Simulation summary

SCAN run on Li5AgSe4 (space group C2/m) (remark: doubtful: it includes the strain energy of another functional's geometry) finished: ΔEf = -0.97 eV per atom
r2SCAN run on PbMg3SrN4 (space group Cm, #8), under uniaxial strain of -3% in the [001] direction finished: hole effective mass mh* harmonically averaged over directions = 2.087 mₑ, strain energy = 6.514 meV atom⁻¹, σ (uniaxial, tension positive) = -4.598 GPa
r2SCAN+D3(BJ) run on C6H6BrN (space group P21/m) (remark: doubtful) finished: hole effective mass mh* harmonically averaged over directions = 5.312 mₑ
r2SCAN+D3(BJ) run on stannite SnCdCu2S4, under uniaxial strain of +0.5% in the [100] direction finished: calculated minimum direct band gap = 0.355 eV; vs measured: unstrained SnCdCu2S4 (I-42m): band gap 1.41 eV